Simulation summary

SrCaPt (No. 216), neutral Ca on the Sr site (CaSr), 48-atom cell, chemical potentials of the pure elements by DFT (LDA) (remark: doubtful: it includes the strain energy of another functional's geometry) => formation energy 0.0 eV
Y2NiZn7 (No. 115), neutral Ni on the Zn site (NiZn) (site 1 of 5), 30-atom cell, chemical potentials of the pure elements by TM (remark: doubtful: it includes the strain energy of another functional's geometry) => formation energy 0.1 eV
Sc3GaAl2N6 (No. 164), neutral Sc-site vacancy (VSc) (site 2 of 2), 48-atom cell, chemical potentials of the pure elements by r²SCAN+rVV10 (remark: doubtful: it includes the strain energy of another functional's geometry) => formation energy 9.7 eV
Ta2W3MoN6 (Cm), neutral W-on-Ta antisite (site 2 of 2), 36-atom cell, from the pure elements by MS0 (remark: doubtful: it includes the strain energy of another functional's geometry) => formation energy 2.2 eV
Y2NiGe3 (No. 191), neutral Ge-site vacancy (VGe), 24-atom cell, chemical potentials of the pure elements by hybrid DFT (HSE06) (remark: doubtful: it includes the strain energy of another functional's geometry) => formation energy 2.0 eV
Pd2Ni2AgIn5 (No. 156), neutral Ni-site vacancy (VNi) (site 2 of 2), 30-atom cell, chemical potentials of the pure elements by BEEF-vdW => formation energy 0.3 eV
Pd14InSb (No. 123), neutral In on the Pd site (InPd) (site 2 of 5), 32-atom cell, chemical potentials of the pure elements by DFT (r2SCAN) => formation energy -1.8 eV
Ca5Ag3 (No. 69), neutral Ag self-interstitial (Ag(i)), Ag-rich limit, 32-atom supercell by DFT (r2SCAN) => formation energy 0.5 eV